DFT-PBEsol predicts that ordered Ta0.25Nb0.75NO [Cm] has an alloy formation enthalpy from the C2/m parent compounds TaNO and NbNO of 4.037 meV/atom.